Computed values

compound, space group, system, measured, method, remark, result
Na2OsCl6, "R-3, No. 148", -1.5% (0001) biaxial strain, -, PBEsol, -, maximum atom-resolved spin moment 1.459 μB
antifluorite potassium hexachlororhenate(IV), "Fm-3m, No. 225", [001] axis strained uniaxially by +3%, "unstrained K2ReCl6 (Fm-3m): ordered moment = 2.6 μB (for Re, neutron diffraction)", LDA, not the ground state, maximum atom-resolved spin moment 2.084 μB
manganese disulfide (MnS2), "P6_3mc, No. 186", up-up-down-down antiferromagnetic order, "MnS2 (Pa-3): ordered moment = 5 μB (for Mn, 4.2 K)", r2SCAN+rVV10, -, maximum atom-resolved spin moment 3.167 μB; E − E(FM start) 0.975 meV per Mn atom
cesium hexafluoromanganate(IV) (Cs2MnF6), "P-3m1, No. 164", "+2% (0001) biaxial strain, out-of-plane dimension fixed", -, LDA, -, maximum atom-resolved spin moment 2.638 μB; energy difference ΔE with respect to the unstrained lattice 2.582 meV atom⁻¹; mean in-plane stress (negative in compression) 1.731 GPa
Sr2CuSb2O8, "C2/m, No. 12", lattice parameters set to Sr2CuP2O8 values, -, r²SCAN, -, maximum atom-resolved spin moment 0.631 μB; optical transition energy (median) 8.827 eV
H4FeO2Cl2, "C2/m, No. 12", [001] axis strained uniaxially by -1.5%, -, r²SCAN, "doubtful: the run may have ended in a false, metastable or unconverged electronic or spin state", maximum atom-resolved spin moment 3.653 μB; energy difference ΔE with respect to the unstrained lattice 16.90 meV atom⁻¹; uniaxial stress (tension positive) 0.480 GPa
VSn3S7Se, "P3m1, No. 156", -, -, HSE06, -, maximum atom-resolved spin moment 1.254 μB
CaFeSb2O6, R3, on the lattice of CaFeBi2O6, -, HSE06, -, maximum atom-resolved spin moment 3.704 μB; optical transition energy (median) 7.698 eV